Simulation summary

Formula & Symmetry & System & Theory & Remark & Energy of formation [eV] \\
\hline
La$_2$RuPt$_3$P$_4$ (lanthanum ruthenium platinum phosphide) & No. 115 & neutral interstitial phosphorus, 30-atom supercell, elemental reference states & DFT-PBEsol & - & 2.00 \\
intermetallic HfPdZn$_4$ & No. 123 & neutral palladium-on-zinc antisite defect (13-fold site), 24-atom supercell, elemental reference states & BEEF-vdW & doubtful: it includes the strain energy of another functional's geometry & -0.92 \\
Sn2Ge3 & Cm & neutral Ge vacancy (next to 3 Ge and 1 Sn), 30-atom cell, Sn-rich & SevenNet-0 (machine-learned potential) & doubtful: a label or description may not fit the structure that was computed & 0.48 \\
Zr$_5$NbC$_6$ (zirconium niobium carbide) & No. 12 & neutral boron interstitial, 36-atom supercell, elemental reference states & DFT-r2SCAN & - & 2.42 \\
FeCu$_4$S$_4$ (iron copper sulfide) & No. 121 & neutral vacancy on the iron sublattice, 36-atom supercell, elemental reference states & DFT-HSE06 & doubtful: it includes the strain energy of another functional's geometry & 2.62 \\
TaNb$_2$MoS$_8$ (tantalum niobium molybdenum sulfide) & No. 25 & neutral vacancy on the niobium sublattice (site 1 of 2), 24-atom supercell, elemental reference states & HSE06+D3(BJ) & doubtful: it includes the strain energy of another functional's geometry & 6.80 \\
Zr$_3$WN$_6$ (zirconium tungsten nitride) & No. 36 & neutral vacancy on the tungsten sublattice, 40-atom supercell, elemental reference states & DFT-r2SCAN & doubtful: it includes the strain energy of another functional's geometry & 4.75 \\
intermetallic Mg$_3$Zr & No. 123 & neutral hydrogen interstitial, supercell size: 32 atoms, chemical potential limit: Zr-rich & MS2 & doubtful: it includes the strain energy of another functional's geometry & -0.78 \\